Simulation summary

Task: estimate the hybrid DFT (HSE06) result for zinc telluride (ZnTe) (No. 216).
Answer: theoretical band gap 1.84 eV
Experiment gives ZnTe (F-43m) a band gap of 2.3 eV (zincblende).

Q: What does DFT (PBE) give for AlCoNiRu (No. 216)?
A: The mean Fermi velocity is 1.928 10⁵ m/s, the largest spin moment on one atom is 1.102 μB, the Drude plasma energy (mean over directions) is 3.236 eV and the resistivity times mean free path, ρλ (mean over directions) is 11.67 10⁻¹⁶ Ω m².

Task: estimate the DFT (LDA) result for O$_{5}$SiZn$_{3}$ (No. 129) (+0.5% biaxial strain in the (001) plane) (remark: doubtful).
Answer: hole mass (harmonic mean over directions) 1.421 m_e

Task: estimate the rev-vdW-DF2 result for SSeSn (No. 156) (+2.4% biaxial strain in the (0001) plane, other dimensions held).
Answer: energy relative to the unstrained cell 11.22 meV/atom and mean in-plane stress, positive in tension 2.956 GPa

Task: estimate the DFT (PBEsol) result for Mg$_{10}$PbZn (No. 189) (+1.5% biaxial strain in the (0001) plane, other dimensions held).
Answer: mean distance to the nearest neighbour 3.083 Å, shortest distance from Zn to its first shell of neighbours 3.031 Å and longest distance from Zn to its first shell of neighbours 3.220 Å

Task: estimate the PBE+D3(BJ) result for WC-type molybdenum mononitride (No. 187).
Answer: density of states within about 0.2 eV of the Fermi level 0.544 states/eV per atom, mean Fermi velocity 6.293 10⁵ m/s and energy relative to the P63mc structure 101.4 meV/atom

Task: estimate the DFT (PBEsol) result for PSbSnZn (No. 25).
Answer: volume 26.4 Å³/atom

Task: estimate the PBE+D3(BJ) result for NbO2 (P-3m1).
Answer: density 5.495 g/cm³, mean distance to the nearest neighbour 2.073 Å, lattice constant a 3.047 Å, lattice constant c 4.693 Å and mean distance from the O site to its 3 nearest neighbours 2.073 Å
Experiment gives NbO2 (tetragonal, I41/a) a density of 5.9 g/cm³ (theoretical density).

Q: What does SevenNet-l3i5 (machine-learned potential) give for AuCuSn$_{8}$ (No. 21) (-2.4% biaxial strain in the (100) plane)?
A: The volume is 25.1 Å³/atom.

Q: What does PET-MAD-S 1.6 (machine-learned potential) give for AlBC$_{2}$Na$_{2}$ (No. 187) (at 2 GPa)?
A: The volume is 12.1 Å³/atom.

Q: What does rev-vdW-DF2 give for Ge$_{2}$I$_{3}$S$_{2}$Sb (No. 63) (at 1 GPa)?
A: The lattice constant a is 4.112 Å, the lattice constant b is 13.47 Å, the lattice constant c is 15.61 Å, the density is 5.468 g/cm³, the mean distance to the nearest neighbour is 2.744 Å and the shortest distance from I to its first shell of neighbours is 3.003 Å.

Q: What does DFT (PBEsol) give for CoAgGe2 (Pmn21) (at 3 GPa)?
A: The theoretical band gap is 0.00 eV.

Q: What does DFT (PBE) give for Ge$_{2}$HfO$_{8}$Zr (No. 82) (-1% uniaxial strain along [110])?
A: The lattice constant c is 10.67 Å, the density is 7.079 g/cm³, the mean distance to the nearest neighbour is 1.848 Å, the shortest distance from Zr to its first shell of neighbours is 2.135 Å, the longest distance from Zr to its first shell of neighbours is 2.295 Å and the mean transverse strain is 0.332 %.

Task: estimate the PBE+D3(BJ) result for In$_{4}$SSe$_{3}$ (No. 156).
Answer: formation energy -0.50 eV/atom

Q: What does DFT (PBEsol) give for Co$_{9}$Fe$_{2}$Pt (No. 123) (remark: doubtful: it includes the strain energy of another functional's geometry)?
A: The formation energy is 0.03 eV/atom.

Q: What does DFT (PBEsol) give for PbSSnTe (No. 160) (remark: doubtful: the gap is so narrow that the bands may be crossed or inverted)?
A: The theoretical smallest direct gap is 0.123 eV.

Task: estimate the DFT (PBE) result for AuNa$_{4}$Pb$_{4}$Pd$_{3}$ (No. 21).
Answer: density of states within about 0.4 eV of the Fermi level 0.359 states/eV per atom

Task: estimate the DFT (PBE) result for InN$_{7}$Sc$_{5}$Y (No. 8) (+2% biaxial strain in the (001) plane).
Answer: theoretical smallest direct gap 1.050 eV

Q: What does DFT (r2SCAN) give for Al4NPAs2 (R3m) (remark: doubtful: the gap is so narrow that the bands may be inverted)?
A: The mean electron effective mass is 0.14 m_e.

Q: What does DFT (LDA) give for Al$_{3}$As$_{2}$Sb (No. 156)?
A: The hole mass (harmonic mean over directions) is 0.214 m_e.

Task: estimate the DFT (PBE) result for a free-standing 2D crystal of indium(II) selenide (InSe) (+3% biaxial strain in its plane).
Answer: electron affinity 4.89 eV

Task: estimate the DFT (LDA) result for MnO$_{7}$Sb$_{2}$Zn (No. 5) (-1.6% uniaxial strain along [010]).
Answer: net magnetic moment 0.45 μB/atom

Q: What does SevenNet-0+D3(BJ) (machine-learned potential) give for SSeZn$_{2}$ (No. 115) (-2.4% biaxial strain in the (001) plane, other dimensions held)?
A: The energy relative to the unstrained cell is 11.79 meV/atom and the mean in-plane stress, positive in tension is -3.939 GPa.

Task: estimate the DFT (PBE) result for a free-standing 2D crystal of copper monoiodide (CuI).
Answer: mean electron effective mass 0.35 m_e